First-principles data

formula; system; theory; remark; trace of the relaxation volume tensor for q = +1, EF at the VBM [Å³]; relaxation volume in charge state +1 with the Fermi level at the conduction band minimum [Å³]
InP (indium phosphide); Ga_i defect, in the lowest-lying minimum on its diffusion path; PBEsol; the same calculation in r2SCAN missed its lab check; 21.4; 34.2